interstitial H in amorphous In-Ga-Zn oxide (In:Ga:Zn = 5:1:6), 162-atom sample no. 2; DD-PBE0 + transition-state theory with r2SCAN prefactors (remark: a learned potential made the glass; the activation energy is too high, to judge by measurements); log10 of the pre-exponential factor of the diffusion coefficient in cm²/s, q = +1, from 100 to 400 °C -2.1
V_O–2Cl complex near the interface of a-SiO2 on a-InGaZnO4, 1.3 Å deep in a-InGaZnO4, measured from interface 1; HSE06 hybrid DFT (remark: one site in one model; its depth differs with its charge); integrated spin density in charge state +1 1 μB; Hirshfeld spin on the main spin-bearing atom, O, q = +1 0.53 μB
HfF4(100), reaction Hf* + 4 F* + 3 Htfac(g) → Hf vacancy + HfF(tfac)3(g) + 3 HF(g) (tfac = trifluoroacetylacetonate) at a top Hf atom (originally bonded to 6 F), in-plane supercell area: 1.52 nm2; HSE06-D3(BJ)//r2SCAN+rVV10 (remark: r2SCAN+rVV10 missed its lab check on which materials etch); ΔE_rxn per atom removed (overall reaction) 2.85 eV
zinc-blende ZnS in F-43m, interstitial Cr atom; r2SCAN with HSE06 band edges (remark: a lower state may be missing; a further charge may be stable); lower end of the stable charge-state range 0.00 e
beta-Ga2O3, Be-S pair (Be_Ga–S_O), charge +3, on the O site with 4 Ga at 1.87 to 2.07 Å and the Ga site with 6 O at 1.94 to 2.07 Å, atom: Be with 3 O at 1.58 to 1.65 Å and 1 S at 2.12 Å, part of the defect; r2SCAN ΔSCF (remark: such values missed their lab check, which had only other elements; functionals differ on Be's initial-state shifts); initial-state term of ΔE_B(Be 1s) (reference: Be on the Ga site, defect charge -1) 2.03 eV; final-state relaxation contribution to the Be 1s BE shift (reference: Be on the Ga sublattice at charge -1) -0.34 eV
NbN in P-6m2, Os migration by the vacancy mechanism, on Nb's site, paired with a vacancy of Nb; r2SCAN meta-GGA (remark: not checked against measurements; activation energies built on it missed their lab check); barrier to migration parallel to the (001) plane 3.46 eV; E_m (3D), upper bound 4.25 eV; highest saddle-point energy for solute jumps, relative to the most stable solute–vacancy pair 3.39 eV
cubic BN, Pt substituting for B; DD-RSH-CAM (remark: spin-orbit coupling matters here, and is left out; less sure for a partly filled d or f shell); trap level E_t − E_v (-/2-) 5.25 eV; trap depth E_c − E_t (-/2-) 1.29 eV
gas-phase abstraction reaction of YCl3 with CH3 to give YCl2 and CH3Cl; ωB97X-D3(BJ); entropy of the doublet transition state relative to the separated reactants at 298 K and 1 bar -119.2 J/(mol K); change in zero-point energy on going from the free reactants to the doublet transition state 14.7 kJ/mol
monoclinic ZrO2 in P2_1/c, Pt substituting for Zr, charge +1, spin 1/2, about C1 symmetry, nucleus: O with 3 Zr at 2.05 to 2.19 Å, 2.79 Å from the atom with the most spin; PBEsol on HSE06 geometries; isotropic ¹⁷O hyperfine constant A_iso -3.14 MHz; anisotropic ¹⁷O hyperfine coupling constant b (A∥ = a + 2b) -5.15 MHz; quadrupolar coupling constant χ of oxygen-17 0.72 MHz; spin density integrated over the atom's Voronoi cell 0.032 electrons
Rh atom inserted into amorphous Sc2O3, +1 charge state, average over supercells; r2SCAN meta-GGA (remark: not checked against measurements; a learned potential made the glass; the glass settles at the lowest site, which raises the barrier); ΔE‡ for 10 Å migration from the lowest-energy site 2.77 eV
gaseous SbO2Br, name: bromodioxoantimony; G0W0@ωB97X-D3(BJ)//ωB97X-D3(BJ) (remark: not checked against measurements); binding energy of occupied level 2, counted from the highest, with levels of like energy grouped 11.6 eV; binding energy of occupied level 3, counted from the highest, with levels of like energy grouped 12.1 eV; binding energy of occupied level 4, counted from the highest, with levels of like energy grouped 13.4 eV; binding energy of occupied level 5, counted from the highest, with levels of like energy grouped 13.5 eV; binding energy of occupied level 6, counted from the highest, with levels of like energy grouped 14.2 eV; binding energy of occupied level 7, counted from the highest, with levels of like energy grouped 17.8 eV
La,H-codoped polar orthorhombic Hf0.5Zr0.5O2 (Pca2₁) with La on 6.25% of cation sites and H on 3.12% of anion sites, σ = 0, single SQS configuration, Hf15Zr15La2O62H2; r2SCAN meta-GGA (remark: not checked against measurements); a lattice parameter 5.292 Å; unit-cell dimension along the b axis 5.081 Å; c-axis lattice constant 5.115 Å